First-principles data

r2SCAN molecular dynamics predicts that one impact of a neutral 6.8 eV Xe atom on clean (111) surface of platinum (polar angle of incidence 30°, impact parameters of 0.97 Å and 1.60 Å with respect to two first-layer Pt atoms, surface temperature 0 K, depth counted downward from the top host atom) (remark: one trajectory, not a mean) has a kinetic energy of the projectile (at 129.1 fs) of 2.42 eV, a kinetic energy of the projectile (at 165.1 fs) of 2.82 eV, a kinetic energy of the projectile (at 195.1 fs) of 2.91 eV, a kinetic energy of the projectile (at 225.1 fs) of 2.90 eV, a kinetic energy of the projectile (at 285.1 fs) of 2.84 eV and a kinetic energy of the projectile (at 315.1 fs) of 2.81 eV.

r2SCAN molecular dynamics gives one impact of a neutral 15 eV He atom on clean (100) surface of tungsten (incidence along the surface normal, impact parameters of 1.41 Å and 1.74 Å with respect to two first-layer W atoms, surface temperature 0 K, depth counted downward from the top host atom) (remark: one trajectory, not a mean) a kinetic energy of the projectile (at 0.5 fs) of 14.94 eV, a kinetic energy of the projectile (at 2.9 fs) of 14.81 eV, a kinetic energy of the projectile (at 5.4 fs) of 14.44 eV, a kinetic energy of the projectile (at 7.8 fs) of 13.54 eV, a kinetic energy of the projectile (at 10.5 fs) of 11.01 eV and a kinetic energy of the projectile (at 13.5 fs) of 8.51 eV.

r2SCAN molecular dynamics predicts that one impact of a neutral 25 eV Ar atom on initially bare Si(100), with buckled dimers (p(2×2)), after adding 10.2 Cl per nm² (incident along the normal, on a line that passes 1.95 Å from Cl 1.1 Å below the top and 1.75 Å from Si 4.3 Å below the top, slab at 0 K, depths below the host's highest atom, negative above it) (remark: one trajectory, not a mean) has a kinetic energy of the projectile (at 452.4 fs) of 2.49 eV.